WSBr (space group No. 216) by PBE -> unit-cell parameter a 10.06 Å